Calculated properties

* orthorhombic BiLiSiO4 (space group Pnma): HSE06 computed band-gap energy 4.69 eV
* rhombohedral silver(I) cyanide (space group R3m): HSE06+D3 computed band-gap energy 4.37 eV
* 1T-GeS2 (space group P-3m1): r²SCAN+rVV10 computed band-gap energy 0.93 eV [lab value: GeS2 (phase not stated): band gap 3.4 eV]
* monoclinic TaMn2Se6 (space group C2/m): HSE06 computed band-gap energy 0.00 eV
* monoclinic KSb (space group P21/c): an optimally tuned hybrid with spin-orbit coupling computed band-gap energy 1.39 eV [lab value: band gap 0.9 eV]
* orthorhombic Cu3BiS3 (space group P212121): DD-RSH-CAM with spin-orbit coupling computed band-gap energy 1.50 eV [lab value: optical gap 1.4 eV (direct forbidden Tauc fit, optical absorption)]
* NaBaSn2 (space group Amm2): r²SCAN+rVV10 computed band-gap energy 0.00 eV
* orthorhombic In5Te3 (space group Cmcm): HSE06 computed band-gap energy 0.00 eV
* rhombohedral Sc2GeI2 (space group R-3m): HSE06 computed band-gap energy 0.42 eV
* Ag2MnSiSe4 (space group Pmn21): r²SCAN computed band-gap energy 1.41 eV
* monoclinic zirconium triselenide (space group P21/m): rev-vdW-DF2 computed band-gap energy 0.07 eV [lab value: optical gap 1.25 eV (ZrSe3 type)]
* orthorhombic Ag2TeS (space group Cmc21): HSE06 computed band-gap energy 0.00 eV
* hexagonal Sr3BO3P (space group P63/mmc): r²SCAN+rVV10 computed band-gap energy 2.54 eV
* orthorhombic SnZnLi2S4 (space group Pmn21): DD-RSH-CAM with spin-orbit coupling computed band-gap energy 3.84 eV [lab value: SnZnLi2S4 (phase not stated): band gap 2.87 eV]
* Ca3GeN (space group Pm-3m): GGA-PBEsol computed band-gap energy 0.00 eV
* SrSn2P2 (space group R-3m): HSE06 computed band-gap energy 0.10 eV
* LiPa3O8 (space group Pm-3m): HSE06 computed band-gap energy 4.13 eV
* monoclinic NbYCa2O6 (space group P21/c): r²SCANh computed band-gap energy 4.86 eV
* monoclinic Y2CaTe4 (space group P2/m): HSE06 computed band-gap energy 1.28 eV
* pekovite (SrSi2B2O8): HSE06 computed band-gap energy 7.46 eV
* monoclinic MoY2O6: HSE06 computed band-gap energy 3.43 eV
* Ti9SnO20 (space group C2/m): HSE06 computed band-gap energy 3.51 eV
* trigonal HgMg2Te3 (space group P3m1): r²SCAN computed band-gap energy 0.94 eV
* CaAlF5 (space group P21/c): r²SCAN computed band-gap energy 8.22 eV